We ran DFT (PBEsol) on ZnLiIrMg in F222 (remark: doubtful: the cell and its end members may not have kept one structure) and found that its ΔH_mix relative to MgIrZn2 (I4/mmm) and MgIrLi2 (I4/mmm) is -49.62 meV/atom.